compound	case	functional	remark	result
amorphous Si3N4 surface bearing 4.3 fluorine atoms and 4.3 NH groups per square nanometer	etch step (*N)2SiF2 + CHF3(g) → (*N)SiF3 + *N(CHF2) (CHF3 breaking the Si-N back bond; once the site has reacted with 1 HF), at the Si atom initially bonded to two F (1.58, 1.58 Å) and two N (1.72, 1.74 Å), 1.72 Å bond cleaved, 1.16 nm² surface cell	HSE06-D3(BJ)//r2SCAN+rVV10	not checked against measurements; its edge-sharing tetrahedra may be unusually reactive; one patch of a glass that a learned potential made; one site of one small amorphous model; the surface is metastable, as it has a lower form	ΔE (separated reactants → product) -0.60 eV
the reaction cyclo[CH(O)CH2CHCHCHCH]* → cyclo[CCHCH2CH(O)CHCH]* + H* on Ru(10-15)	-	optB88-vdW//rev-vdW-DF2	not checked against measurements	reaction energy with each species adsorbed separately 0.24 eV
bare Mo(110)	reaction HfCl4 → HfCl3* + Cl* at a full inhibitor layer of ethanol (bound by EtOH → C2H5O* + ½ H2; 5.9 per nm²), less one molecule per cell,, 1.54 nm² cell	rev-vdW-DF2//r2SCAN+rVV10	not checked against measurements; the inhibitors move aside, over an unknown barrier; the reference layer relaxed to a lower form	ΔE_rxn (separated reactants → adsorbed products) -0.45 eV
bare a-HfO2	reaction aniline → NHPh* + H* (by N-H scission), A = 1.19 nm² per cell	r2SCAN+rVV10	not checked against measurements; one patch of a glass that a learned potential made	E(adsorbed products) − E(separated reactants), with the surface annealed -2.03 eV
bare (111) face of platinum	reaction Ru(tmm)(CO)3 → C7H5O3Ru* + H* (by C-H scission; Ru(tmm)(CO)3 = tricarbonyl(trimethylenemethane)ruthenium), A = 1.07 nm² per cell	RPBE//r2SCAN+rVV10	not checked against measurements; its electronic state is in doubt	ΔE_rxn (separated reactants → adsorbed products) -0.46 eV
dissociation of adsorbed CH2NH into adsorbed CH2 and NH on the Si-terminated Mo3Si(110) surface	-	optB88-vdW//rev-vdW-DF2	not checked against measurements	reaction energy with each species adsorbed separately -0.24 eV
OOH(a) → OH(a) + O(a) on the Ir(111) facet	-	optB88-vdW//rev-vdW-DF2	not checked against measurements	reaction energy with each species adsorbed separately -2.56 eV
amorphous SiO2 film surface with an areal OH density of 4.1/nm²	reaction [C5H13O2Si]* + Ru(dmbd)(CO)3 → [C5H13O2Si]Ru(dmbd)(CO)2* + CO (Ru(dmbd)(CO)3 = tricarbonyl(2,3-dimethylbutadiene)ruthenium) at a full inhibitor layer of trimethoxy(propyl)silane (bound by Si(nPr)(OMe)3 + H* → SiC5H13O2* + CH4O; 2.8 per nm²), less one molecule per cell,, A = 1.45 nm² per cell	optB88-vdW//r2SCAN+rVV10	not checked against measurements; one patch of a glass that a learned potential made; the slab has a lower form	ΔE_rxn (separated reactants → adsorbed products) 0.66 eV; reaction energy from the separated reactants to the separated products 0.86 eV
scission of surface-bound CCCHCC into surface-bound CHCC and C2 on the Al/Ni termination of NiAl(110)	-	optB88-vdW//rev-vdW-DF2	not checked against measurements	reaction energy with each species adsorbed separately 0.31 eV
CF3CO(a) → CF2CO(a) + F(a) on the Rh(211) facet	-	optB88-vdW//rev-vdW-DF2	not checked against measurements	reaction energy with each species adsorbed separately -0.69 eV
bare (110) face of tungsten	reaction AlMe2(OiPr) → AlC4H10O* + CH3* (AlMe2(OiPr) = isopropoxodimethylaluminium) at a full inhibitor layer of bis(dimethylamino)dimethylsilane (bound by SiMe2(NMe2)2 → SiC4H12N* + C2H6N*; 1.3 per nm²), A = 1.48 nm² per cell	r2SCAN+rVV10	not checked against measurements	ΔE_rxn (separated reactants → adsorbed products) -1.19 eV
bare Cu(111)	reaction MoCl5 → MoCl5* (between the inhibitors) at a full inhibitor layer of acetic acid (bound by AcOH → C2H3O2* + ½ H2; 6.7 per nm²), less one molecule per cell,, 1.48 nm² cell	optB88-vdW//r2SCAN+rVV10	not checked against measurements; the inhibitors move aside, over an unknown barrier	ΔE_rxn (separated reactants → adsorbed products) -1.77 eV
bare (0001) face of cobalt	reaction Mo(MeCp)(CO)2(NO) → O* + C8H7MoNO2* (Mo(MeCp)(CO)2(NO) = dicarbonyl(methylcyclopentadienyl)(nitrosyl)molybdenum), A = 0.84 nm² per cell	RPBE//r2SCAN+rVV10	not checked against measurements; other bonds change too	E(adsorbed products) − E(separated reactants), with the surface annealed -2.09 eV
pristine TiN(100)	reaction [C2H3O2]* + Ru(C6H6)(chd) → [C2H3O2]Ru(C6H6)* + chd (Ru(C6H6)(chd) = (benzene)(1,3-cyclohexadiene)ruthenium) at a full inhibitor layer of acetic acid (bound by AcOH → C2H3O2* + ½ H2; 5.6 per nm²), A = 1.78 nm² per cell	rev-vdW-DF2//r2SCAN+rVV10	not checked against measurements; a spectator ligand has slipped on or left its metal	ΔE_rxn (separated reactants → adsorbed products) 3.12 eV; reaction energy from the separated reactants to the separated products 3.53 eV
Al(CH3)3F_ads → Al(CH3)3_ads + F_ads on aluminum-terminated Al3Ta(110)	-	optB88-vdW//rev-vdW-DF2	this method puts whole depositions too far uphill	reaction energy with each species adsorbed separately 0.13 eV
the reaction Ti(N(CH3)2)3(Cp)* + H* → Ti(N(CH3)2)3* + CpH* on Si-terminated C54-TiSi2(111)	-	optB88-vdW//rev-vdW-DF2	this method puts whole depositions too far uphill	reaction energy with each species adsorbed separately -0.04 eV
Si(111) with one H on each top Si atom	etch step (*Si)SiCl3 + H(g) → *Si• + SiHCl3(g) (H• breaking the last Si-Si back bond), surface area of 1.15 nm² per cell	HSE06-D3(BJ)//r2SCAN+rVV10	not checked against measurements	reaction energy from the separated reactants to the separated products -0.59 eV; E(adsorbed products) − E(separated reactants) -1.06 eV; energy to desorb the gaseous product 0.47 eV
porous organosilicate glass (SiCOH) with two methyl groups to three Si (modelled as Si27C18O45H54)	reaction Si-CH3 + H2 → Si-H + CH4 of one molecule with one Si-CH3 bond, at one 1.84 Å bond picked as typical, with the attacked Si bonded to 3 O and 1 C, and the leaving C to 3 H and 1 Si at angles of 111°, 111° and 111° to the bond	r2SCAN+rVV10	this method missed its lab check on reaction energies; the glass is a bond-switching model	reaction energy (relative to the gas-phase molecule and pristine glass, by-product in the gas phase, negative if exothermic) 0.01 eV
the reaction CH2OH* → CH2* + OH* on Al-terminated Al3Ti(110)	-	r2SCAN+rVV10//rev-vdW-DF2	not checked against measurements	reaction energy with each species adsorbed separately -1.52 eV
stepped H-terminated 4H-SiC(0001) surface with bilayer-high steps	reaction H* + H* → H2(g) (recombinative desorption) at two neighbouring atoms of a step's edge (C-H and C-H), A = 2.62 nm² per surface cell	r2SCAN+rVV10	not checked against measurements; its electronic state is in doubt	energy of reaction to the adsorbed products (desorption not included) 4.11 eV; desorption energy of the volatile product 0.05 eV
the reaction Al(CH3)2Cl2* + RuCl3* → Ru(CH3)Cl3* + Al(CH3)Cl2* on Al-terminated RuAl(100)	-	optB88-vdW//rev-vdW-DF2	this method puts whole depositions too far uphill; a bond is so stretched that an adsorbate may be little more than its pieces	reaction energy with each species adsorbed separately -0.44 eV